Within rev-vdW-DF2, the band of the O-H stretch of hydrogen-bonded OH bonded to Si (one mode per cell) at the reacting site before the step O-Ru(EtCp)* + N2H4 → O-Ru(NHNH2)* + EtCpH (earlier: Ru(EtCp)(dmpd) binds at O-H and loses dmpd as Hdmpd; dmpd = 2,4-dimethylpentadienyl) on (101) surface of α-cristobalite SiO2 with 4.9 Q³ silanols/nm² (computational cell 1.6 nm² in area) (remark: such values missed their lab check in r2SCAN+rVV10) is found to have a harmonic vibrational wavenumber ν̃ of 3356 1/cm.
Within HSE, the vacancy–Nb complex (V_O–Nb_Hf) in monoclinic hafnium(IV) oxide (charge +2, spin 1/2, on the O site with 3 Hf at a mean 2.08 Å, about C1 symmetry, nucleus: O with 3 Hf at 2.17 to 2.24 Å and 1 Nb at 2.18 Å, 2.18 Å from the atom with the most spin) is found to have an isotropic ¹⁷O HFCC of -6.80 MHz, a ¹⁷O dipolar hyperfine coupling T (A∥ = a_iso + 2T) of -2.31 MHz, a ¹⁷O nuclear quadrupole coupling e²Qq/h of 0.56 MHz, an electric field gradient asymmetry parameter of 0.75, an integrated spin magnetization in the atom's Voronoi volume of 0.018 electrons and a net s-electron spin within the atom's projector augmented-wave sphere of 0.001 electrons.
Within optB88-vdW//rev-vdW-DF2, the reaction Rh(hfac)(CO)2(g) + 7/4 O3(g) → Rh(s) + 5/4 CF4(g) + 23/4 CO(g) + 7/4 O2(g) + HF(g) (hfac: hexafluoroacetylacetonate) (remark: this method missed its lab check, putting depositions too far uphill) is found to have an electronic reaction energy ΔE_r of -1.93 eV, a Gibbs free energy of reaction at 200 °C and 1 bar partial pressure of each gas of -7.48 eV, a Gibbs free energy of reaction at 300 °C and 1 bar partial pressure of each gas of -8.54 eV and a Gibbs free energy of reaction at 400 °C and 1 bar partial pressure of each gas of -9.59 eV.
the elementary step Al(Me-amd)(C2H5)* → Al(C2H5)* + Me-amd* on the Al/Ru-terminated RuAl (110) facet (Me-amd: N,N'-dimethylacetamidinate) was studied in optB88-vdW//rev-vdW-DF2 (remark: the same calculation in rev-vdW-DF2 missed its lab check), where its E_a from the adsorbed reactant equals 0.42 eV.
An O atom (bonded to C; O-C 1.14 Å; one of 2 alike) of intact adsorbed dicobalt hexacarbonyl tert-butylacetylene on bare Ir(111) (coverage 0.63 per nm²) was studied in r2SCAN ΔSCF on r2SCAN+rVV10 geometries (remark: its lab check passed, but had no case like this; partly dissociated, with a bond stretched by over 18%; at best metastable, as a reacted form is lower; a charge-transfer final state, so the main line may lie higher), where its O 1s binding energy (referenced to the Fermi level, calibrated to one measured line) equals 532.32 eV.
F diffusing interstitially in niobium subnitride (Nb2N) (P-31m) was studied in r2SCAN+rVV10 on rescaled r2SCAN geometries (remark: not checked against measurements; the barrier for three-dimensional diffusion is at rougher settings; one hop wasn't confirmed by a DFT saddle, so a barrier may be higher), where its E_m (3D diffusion, without ZPE) equals 1.35 eV and its E_m for 3D diffusion (incl. r2SCAN ZPE) equals 1.33 eV.
Within r²SCAN, vacancy-mediated Zn diffusion in tungsten monocarbide (WC) (P-6m2) (substitutional on the C site, paired with V_C) is found to have a QTAIM (Bader) net atomic charge of Zn at the saddle point of -0.45 e, a μ(Zn) at the transition state of 0 μ_B, a saddle-point relaxation volume of 11.0 Å^3, a d_min(Zn-W) at the TS of 2.30 Å and a d_min(Zn-C) at the TS of 2.86 Å.
Within r²SCAN, the O–Zr complex (O_i–Zr_In) in bixbyite diindium trioxide (charge -1, C1 symmetry, local vibrational mode: the highest of 5) is found to have a fractional contribution of the defect's oxygen atom to the kinetic energy of the mode of 0.35, a fraction of the mode's kinetic energy on one O atom 2.50 Å from the defect O atom of 0.34, a fraction of the mode's kinetic energy on one O atom 2.58 Å from the defect O atom of 0.08, a fraction of the mode's kinetic energy on one O atom 2.54 Å from the defect O atom of 0.08, a fraction of the mode's kinetic energy on one O atom 2.46 Å from the defect O atom of 0.02 and a mode KE fraction on one Zr (2.02 Å from defect O) of 0.02.